Simulation summary

Calculations on the Rh (111)/matlockite-structured LaOBr (001) interface with r2SCAN+rVV10 with HSE06 band edges yield an electron barrier of 1.71 eV.

Calculations on the Ni (111)/rock salt-structured BaO (001) interface with r2SCAN+rVV10 with HSE06 band edges yield an electron barrier of 1.33 eV.

With r2SCAN+rVV10 with HSE06 band edges, we obtain for Pm-3m NdCd(110) on P-3m1 HfSe2(0001) (remark: this method failed a lab check: a barrier's change between two metals on one substrate; 4f levels left out) an electron barrier of 0.151 eV and a hole barrier of 0.848 eV.

With r2SCAN+rVV10 with HSE06 band edges, we obtain for half-Heusler YPtSb (110) covered by cubic VH$_2$ (110) (remark: this method failed a lab check: a barrier's change between two metals on one substrate) an electron barrier of 0.727 eV and a hole barrier of -0.0842 eV.

With r2SCAN+rVV10 with HSE06 band edges, we obtain for cubic GaP (110) covered by 3C-Ag (111), fit 3 (remark: this method failed a lab check: a barrier's change between two metals on one substrate) an electron barrier of 1.35 eV and a hole barrier of 0.858 eV. As measured, Ag on GaP has a Schottky barrier for electrons of 1.2 eV (300 K, n-type; average where reported values spread).

With r2SCAN+rVV10 with HSE06 band edges, we obtain for Cu3Au(111) on Na2O(111) (antifluorite structure) an electron barrier of 2.55 eV.

With r2SCAN+rVV10 with HSE06 band edges, we obtain for γ-Ca$_2$GeO$_4$ (010) covered by cubic ScSe (100) (remark: this method failed a lab check: a barrier's change between two metals on one substrate) an electron barrier of 0.632 eV and a hole barrier of 4.82 eV.

With r2SCAN+rVV10 with HSE06 band edges, we obtain for tetragonal Pr$_2$O$_2$Te (103) covered by orthorhombic Cu$_2$SnTe$_3$ (010) (remark: this method failed a lab check: a barrier's change between two metals on one substrate; 4f levels left out) an electron barrier of 1.52 eV and a hole barrier of 0.731 eV.

Calculations on monoclinic Ga$_4$GeO$_8$ (001) covered by monoclinic CuAl (001) with r2SCAN+rVV10 with HSE06 band edges (remark: this method failed a lab check: a barrier's change between two metals on one substrate) yield an electron barrier of 0.467 eV and a hole barrier of 3.78 eV.

Calculations on SiGe (001) covered by Ag with r2SCAN with HSE06 band edges yield an electron barrier of 0.789 eV and a hole barrier of 0.245 eV.

With r2SCAN+rVV10 with HSE06 band edges, we obtain for cubic ScPdSb (100) covered by rock-salt NbN (100) (remark: this method failed a lab check: a barrier's change between two metals on one substrate) an electron barrier of 0.430 eV and a hole barrier of -0.0297 eV.

With r2SCAN+rVV10 with HSE06 band edges, we obtain for the Re (0001)/Al$_2$O$_3$ (01$\bar{1}$2) (corundum type) interface an electron barrier of 4.01 eV.